DFT results

1. wurtzite GaN (P63mc, #186), Mn_{Ga}–Zn_{Ga}, charge +1, spin 1, about Cs symmetry, nucleus: Ga with 4 N at 1.90 to 2.04 Å, 3.22 Å from the atom with the most spin, mean of 2 alike: PBEsol on HSE06 geometries C_Q(⁶⁹Ga) 26.6 MHz, net unpaired spin inside the atomic Voronoi polyhedron 0.009 electrons